{"formula": "Ni₃CoTi₄Si₄", "sg": "Pm, #6", "xc": "GGA-PBE", "mean density of states in a window of roughly ±0.4 eV centred on EF [states/eV per atom]": 0.642}
{"formula": "Bi₃In₅", "sg": "I4/mcm, #140", "xc": "LDA", "mean density of states in a window of roughly ±0.4 eV centred on EF [states/eV per atom]": 0.485}